According to r2SCAN0, SnSi<sub>2</sub> (space group No. 156) (+2.4% isotropic strain within the (0001) plane) has a calculated E<sub>g</sub> (direct) of 1.240 eV.
According to DFT-PBEsol, Cu2GaZn3 (space group P-4m2) has a volume of 15 Å³/atom.
At the rev-vdW-DF2 level, Fr<sub>2</sub>KBiH<sub>2</sub>F<sub>4</sub> (space group No. 139) shows a calculated E<sub>g</sub> (direct) of 2.485 eV.
At the DFT-PBEsol level, CaYAu2Ga4 (space group Amm2) shows a density of electronic states g(E) within roughly 0.2 eV on either side of the Fermi level of 0.234 states/eV per atom, a VRH shear modulus G of 53.96 GPa, a Hill-averaged Young's modulus of 135.0 GPa, a ν<sub>VRH</sub> of 0.251, a polycrystalline P-wave velocity of 4.279 km/s and an aggregate shear-wave velocity V<sub>S</sub> of 2.467 km/s.
According to hybrid DFT (HSE06), YInSe<sub>3</sub> (space group No. 11) has a conduction-band effective mass of 0.26 m0.
At the PBEsol+SOC level, MgPd<sub>3</sub>Co<sub>2</sub> (space group No. 164) shows a density of electronic states g(E) within roughly 0.2 eV on either side of the Fermi level of 1.397 states/eV per atom, a maximum local spin moment of 1.922 Bohr magnetons and a magnitude of the largest atomic orbital magnetic moment of 0.177 Bohr magnetons.
At the MACE-MPA-0 (machine-learned potential) level, Li<sub>3</sub>Sc<sub>3</sub>Ag<sub>3</sub>Al<sub>2</sub>Ga (space group No. 44) shows a bulk modulus K of 70 GPa.
At the PET-OMat-S (machine-learned potential) level, ordered Ga<sub>0.75</sub>Al<sub>0.25</sub>P<sub>0.75</sub>Sb<sub>0.25</sub> (space group No. 160) shows a VRH shear modulus G of 38.97 GPa, a Hill-averaged Young's modulus of 97.49 GPa, an elastic stiffness c11 of 119.8 GPa, an elastic stiffness c12 of 37.90 GPa, an elastic stiffness c13 of 33.10 GPa and an elastic stiffness c33 of 139.5 GPa.
At the HLE17 level, Au2CuSn (space group Pm) shows a density of electronic states g(E) within roughly 0.2 eV on either side of the Fermi level of 0.316 states/eV per atom.
According to DSH, ordered Mg<sub>0.5</sub>Zn<sub>0.5</sub>S (space group No. 160) has a calculated E<sub>g</sub> (direct) of 4.386 eV.
According to DFT (LDA), Sc2SbS (space group P-6m2) (remark: without LO-TO splitting) has a highest Γ-point phonon frequency of 289 cm⁻¹.
At the DFT-PBEsol level, Nb<sub>2</sub>Ga<sub>3</sub>Pd<sub>3</sub> (space group No. 21) shows a volume of 15 Å³/atom.
According to SCAN, HfTi3Se8 (space group P1) (remark: doubtful: it includes the strain energy of another functional's geometry) has a formation energy from the elements of -1.1 eV per atom.
At the hybrid DFT (HSE06) level, ScPtLi2 (space group P4/mmm) (at 10 GPa) shows a softest optical mode frequency at q = 0 (negative if unstable) of 103.0 cm⁻¹.
According to DFT-PBEsol, Pt4AgTiCu4 (space group Pmmm) (at 20 GPa) (remark: without LO-TO splitting) has a highest Γ-point phonon frequency of 308 cm⁻¹.
At the MACE-MPA-0 (machine-learned potential) level, Ca6HfO8 (space group Fm-3m) (remark: without LO-TO splitting) shows a highest Γ-point phonon frequency of 596 cm⁻¹.
At the TPSS level, IrRh (space group R-3m) shows a density of electronic states g(E) within roughly 0.2 eV on either side of the Fermi level of 1.155 states/eV per atom and an average Fermi velocity of 6.046 10⁵ m/s.
At the rVV10 level, PbHgS<sub>2</sub> (space group No. 38) shows a density of electronic states g(E) within roughly 0.2 eV on either side of the Fermi level of 0.403 states/eV per atom and an average Fermi velocity of 3.318 10⁵ m/s.
At the N12 level, BaCa<sub>2</sub>S<sub>3</sub> (space group No. 71) shows a volume of 26 Å³/atom.
At the PET-OMat-S (machine-learned potential) level, Rb<sub>3</sub>TlCl<sub>4</sub> (space group No. 139) (+3% biaxial (100) strain at constant perpendicular cell length) shows a ΔE vs. the undeformed cell of 7.188 meV/atom and an average in-plane stress (tensile positive) of 0.937 GPa.
According to DFT-PBEsol, Cu<sub>2</sub>As (space group No. 129) has a softest optical mode frequency at q = 0 (negative if unstable) of 72.06 cm⁻¹.
At the DFT-PBEsol level, BaNbP2O8 (space group C2/m) (+2.25% uniaxial strain along [100], other dimensions held) shows a softest optical mode frequency at q = 0 (negative if unstable) of 49.09 cm⁻¹.
According to DFT (r2SCAN), PtAuAg<sub>2</sub> (space group No. 187) has a ρ(300 K) of 4 uOhm cm.
At the DFT-PBEsol level, Ge<sub>3</sub>S<sub>2</sub>BrCl (space group No. 8) shows a softest optical mode frequency at q = 0 (negative if unstable) of 36.14 cm⁻¹.